Simulation summary

We ran r2SCAN+rVV10 on orthorhombic RbMnSbSe₃ in Cmc2₁, no. 36 and found that its Bader partial charge averaged over Rb sites is 0.81 e, its Bader partial charge averaged over Mn sites is 1.06 e, its Bader partial charge averaged over Sb sites is 1.02 e and its Bader partial charge averaged over Se sites is -0.96 e.
We ran r2SCAN on Y5Os4Si14 in P21/c and found that its Bader partial charge averaged over Y sites is 1.72 e, its Bader partial charge averaged over Os sites is -1.69 e and its Bader partial charge averaged over Si sites is -0.13 e.
We ran r2SCAN on monoclinic AgAu₂Zn₄ in P2₁/m, no. 11 and found that its Bader partial charge averaged over Ag sites is 0.01 e, its Bader partial charge averaged over Au sites is -0.62 e and its Bader partial charge averaged over Zn sites is 0.31 e.
When tetragonal YGa₆ in P4/nbm, no. 125 is calculated with r2SCAN, the Bader partial charge averaged over Y sites is 1.59 e and the Bader partial charge averaged over Ga sites is -0.27 e.
We ran r2SCAN+rVV10 on C5H7ClN2O3S in P21/c and found that its Bader partial charge averaged over C sites is 0.21 e, its Bader partial charge averaged over H sites is 0.34 e, its Bader partial charge averaged over O sites is -1.41 e, its Bader partial charge averaged over N sites is -1.26 e, its Bader partial charge averaged over S sites is 3.46 e and its Bader partial charge averaged over Cl sites is -0.20 e.
We ran r2SCAN on trigonal TiVCP in P3̄m1, no. 164 and found that its Bader partial charge averaged over Ti sites is 1.61 e, its Bader partial charge averaged over V sites is 1.41 e, its Bader partial charge averaged over C sites is -1.84 e and its Bader partial charge averaged over P sites is -1.18 e.
We ran r2SCAN on rhombohedral PrMo₆Se₈ in R3̄, no. 148 and found that its Bader partial charge averaged over Pr sites is 1.93 e, its Bader partial charge averaged over Mo sites is 0.82 e and its Bader partial charge averaged over Se sites is -0.86 e.
When orthorhombic CsCeCl₄ in Cmcm, no. 63 is calculated with r2SCAN+U, the Bader partial charge averaged over Cs sites is 0.90 e, the Bader partial charge averaged over Ce sites is 2.11 e and the Bader partial charge averaged over Cl sites is -0.75 e.
When ZrNiCu in I4mm is calculated with r2SCAN, the Bader partial charge averaged over Zr sites is 1.51 e, the Bader partial charge averaged over Ni sites is -0.86 e and the Bader partial charge averaged over Cu sites is -0.65 e.
We ran r2SCAN+rVV10 on orthorhombic LiCaPaS₄ in Imma, no. 74 and found that its Bader partial charge averaged over Li sites is 0.91 e, its Bader partial charge averaged over Ca sites is 1.51 e, its Bader partial charge averaged over Pa sites is 2.36 e and its Bader partial charge averaged over S sites is -1.19 e.
When rhombohedral Sc₄NiPd₂ in R3̄m, no. 166 is calculated with r2SCAN, the Bader partial charge averaged over Sc sites is 1.50 e, the Bader partial charge averaged over Ni sites is -1.39 e and the Bader partial charge averaged over Pd sites is -2.31 e.
When Ag2HgSnS4 in Pmn21 is calculated with r2SCAN+rVV10, the Bader partial charge averaged over Ag sites is 0.44 e, the Bader partial charge averaged over Hg sites is 0.60 e, the Bader partial charge averaged over Sn sites is 1.58 e and the Bader partial charge averaged over S sites is -0.76 e.
When monoclinic Cs₃Rb₂KH₆ in C2/m, no. 12 is calculated with r2SCAN+rVV10, the Bader partial charge averaged over Cs sites is 0.75 e, the Bader partial charge averaged over Rb sites is 0.77 e, the Bader partial charge averaged over K sites is 0.80 e and the Bader partial charge averaged over H sites is -0.77 e.
We ran r2SCAN on orthorhombic La₃Ag₃Zn₈ in Immm, no. 71 and found that its Bader partial charge averaged over La sites is 1.40 e, its Bader partial charge averaged over Ag sites is -0.47 e and its Bader partial charge averaged over Zn sites is -0.35 e.
When tetragonal MnAgZn₂ in P4/mmm, no. 123 is calculated with r2SCAN, the Bader partial charge averaged over Mn sites is 0.41 e, the Bader partial charge averaged over Ag sites is -0.25 e and the Bader partial charge averaged over Zn sites is -0.08 e.
When monoclinic FeCo₆ in C2/m, no. 12 is calculated with r2SCAN, the Bader partial charge averaged over Fe sites is 0.26 e and the Bader partial charge averaged over Co sites is -0.04 e.
When chalcopyrite-ordered In₀.₅Ga₀.₅As is calculated with r2SCAN+rVV10, the Bader partial charge averaged over In sites is 0.83 e, the Bader partial charge averaged over Ga sites is 0.77 e and the Bader partial charge averaged over As sites is -0.80 e.
When monoclinic Y₂Pd₂Sn in C2/c, no. 15 is calculated with r2SCAN, the Bader partial charge averaged over Y sites is 1.66 e, the Bader partial charge averaged over Pd sites is -1.27 e and the Bader partial charge averaged over Sn sites is -0.79 e.
When orthorhombic AgIn₃Bi₂ in Cmcm, no. 63 is calculated with r2SCAN+rVV10, the Bader partial charge averaged over Ag sites is -0.23 e, the Bader partial charge averaged over In sites is 0.22 e and the Bader partial charge averaged over Bi sites is -0.21 e.
We ran r2SCAN+rVV10 on monoclinic Ag₂BiCl₅ in C2/c, no. 15 and found that its Bader partial charge averaged over Ag sites is 0.63 e, its Bader partial charge averaged over Bi sites is 1.75 e and its Bader partial charge averaged over Cl sites is -0.60 e.
When MoCoGa in I4mm is calculated with r2SCAN, the Bader partial charge averaged over Mo sites is 0.37 e, the Bader partial charge averaged over Co sites is -0.38 e and the Bader partial charge averaged over Ga sites is 0.01 e.
When MnAl5 in I4/mcm is calculated with r2SCAN, the Bader partial charge averaged over Mn sites is -3.10 e and the Bader partial charge averaged over Al sites is 0.62 e.
When orthorhombic CsRbPdSe₂ in Imm2, no. 44 is calculated with r2SCAN+rVV10, the Bader partial charge averaged over Cs sites is 0.74 e, the Bader partial charge averaged over Rb sites is 0.79 e, the Bader partial charge averaged over Pd sites is 0.05 e and the Bader partial charge averaged over Se sites is -0.79 e.
When monoclinic EuAsO₂Cl in P2₁/m, no. 11 is calculated with r2SCAN, the Bader partial charge averaged over Eu sites is 1.62 e, the Bader partial charge averaged over As sites is 1.73 e, the Bader partial charge averaged over O sites is -1.27 e and the Bader partial charge averaged over Cl sites is -0.80 e.
When tetragonal Ti₃MnPt₁₂ in P4/mmm, no. 123 is calculated with r2SCAN, the Bader partial charge averaged over Ti sites is 1.70 e, the Bader partial charge averaged over Mn sites is 1.10 e and the Bader partial charge averaged over Pt sites is -0.52 e.
We ran r2SCAN+U on triclinic FeCr₂V₃(PO₄)₆ in P1, no. 1 and found that its Bader partial charge averaged over Fe sites is 2.04 e, its Bader partial charge averaged over Cr sites is 1.99 e, its Bader partial charge averaged over V sites is 2.07 e, its Bader partial charge averaged over P sites is 3.90 e and its Bader partial charge averaged over O sites is -1.48 e.
We ran r2SCAN on trigonal ScZr₃Zn₈ in P3m1, no. 156 and found that its Bader partial charge averaged over Sc sites is 1.39 e, its Bader partial charge averaged over Zr sites is 1.08 e and its Bader partial charge averaged over Zn sites is -0.58 e.
When monoclinic Mg₇In₅ in C2/m, no. 12 is calculated with r2SCAN, the Bader partial charge averaged over Mg sites is 1.26 e and the Bader partial charge averaged over In sites is -1.76 e.
We ran r2SCAN+rVV10 on hexagonal Eu₄OBr₆ in P6₃mc, no. 186 and found that its Bader partial charge averaged over Eu sites is 1.53 e, its Bader partial charge averaged over O sites is -1.43 e and its Bader partial charge averaged over Br sites is -0.79 e.
We ran r2SCAN on monoclinic CsPb(CO₃)₂ in C2/c, no. 15 and found that its Bader partial charge averaged over Cs sites is 0.91 e, its Bader partial charge averaged over Pb sites is 1.75 e, its Bader partial charge averaged over C sites is 2.35 e and its Bader partial charge averaged over O sites is -1.23 e.
We ran r2SCAN on trigonal BiMgTeO₆ in P3̄1c, no. 163 and found that its Bader partial charge averaged over Bi sites is 2.32 e, its Bader partial charge averaged over Mg sites is 1.76 e, its Bader partial charge averaged over Te sites is 3.43 e and its Bader partial charge averaged over O sites is -1.25 e.
We ran r2SCAN+U+rVV10 on monoclinic CsLiCoBr₄ in P2₁/m, no. 11 and found that its Bader partial charge averaged over Cs sites is 0.86 e, its Bader partial charge averaged over Li sites is 0.91 e, its Bader partial charge averaged over Co sites is 1.06 e and its Bader partial charge averaged over Br sites is -0.71 e.